With r2SCAN+rVV10, we obtain for AlN(10-10), with one OH on each top Al and one H on each top N, after replacing 4.3 OH per nm² by Cl (0.93 nm² slab cell) (remark: from a provisional projection; the starting surface has a lower form) a mean Cl-Al ICOHP (added Cl bonded to 1 Al) of -7.26 eV and a mean Cl-Al bond order ICOBI (added Cl bonded to 1 Al) of 0.84.